Computed values

Within PBEsol, the band of the O-H stretch of hydrogen-bonded OH bonded to Si (the highest in wavenumber of 3 such; one mode per cell) at the reacting site before the step O-H* + (O)2Hf(NEtMe)2* → (O)3Hf(NEtMe)* + HNEtMe (earlier: Hf(NEtMe)4 binds at O-H and loses NEtMe as HNEtMe, then the grafted group loses NEtMe as HNEtMe to another O-H) on OH-terminated amorphous SiO₂ (4.1 OH nm⁻²) (simulation cell of 1.5 nm²) (remark: not checked against measurements; one small patch, and a learned potential made the glass) is found to have an infrared intensity I⊥ (per cell, field perpendicular to the surface plane) of 4.9 km/mol.

Within LAK on r2SCAN geometries, a Ga atom (neighbours O at 1.87, 1.94, 1.99, 2.02 and 2.07 Å; nearest metal Ga at 2.86 Å; 1.95 Å from the defect) at an O vacancy with one H 2.5 Å away (charge 0; as H on metal; the missing O was bonded to 1 In and 3 Ga; the metals nearest to the vacant site are Ga at 1.8 Å, Ga at 2.0 Å, Ga at 2.3 Å, In at 2.6 Å and Ga at 3.2 Å) in amorphous InGaO_x (In/Ga = 1/2) (remark: a learned potential made the glass; this form is never the stable one in HSE06) is found to have a s-projected atomic spin population (PAW sphere) of 0.009 electrons, an α minus β p-electron population in the atom's PAW sphere of 0.014 electrons and a l = 2 spin population in the atom's PAW augmentation sphere of 0.009 electrons.

Within r2SCAN with semicore states, an O atom (bonded to 2 In and 1 Ga at 1.82 to 2.10 Å) in amorphous 3:2:1 indium-gallium-zinc oxide (pristine, quenched model 8) (remark: such values missed their lab check; a learned potential made the glass) is found to have an oxygen-17 quadrupolar coupling C_Q of 4.15 MHz.

Sb on N's site in ZrN in Fm-3m was studied in optB86b-vdW on r2SCAN geometries (remark: not checked against measurements), where its Sb impurity formation energy, referenced to bulk Sb and N₂ equals 9.44 eV.